Computed values

compound  case  theory  remark  result
methyl-terminated amorphous SiO$_2$ with residual OH (2.8 Si-CH$_3$ and 1.4 OH per nm²), a model of SiOCH  reaction O-H* + AlCl3 → O-AlCl2* + HCl, 1.45 nm² cell, gas at 10 Pa  transition-state theory on r2SCAN+rVV10  not checked against measurements; one patch of a glass that a learned potential made; the slab may have a lower form  Arrhenius activation energy of desorption of the gaseous product (250 °C) 0.46 eV; log10 of the prefactor of desorption of the gaseous product in s⁻¹ (250 °C) 15.6; log10 of the rate constant of desorption of the gaseous product in s⁻¹ (250 °C) 11.2
Sc-substituted wurtzite GaN (25% cation-site substitution)  (0001) film at +2% biaxial strain, one quasi-random Ga36Sc12N48 cell, lowest unconstrained path found for polarization reversal in 48 formula units  DFT-LDA  not checked against measurements  switching barrier 82.9 meV per formula unit
one Li atom on free-standing monolayer 1H-MoS2 with one Mo vacancy  -  RPBE on r2SCAN+rVV10 geometries  not checked against measurements; leaving the opening costs more  barrier to pass through the sheet from its deepest site 0.67 eV
gas-phase reaction In(tBu)3 → InH(tBu)2 + Me2C=CH2  -  CCSD(T)//PBE0-D3(BJ)  not checked against measurements  reaction enthalpy at 298 K 75.6 kJ/mol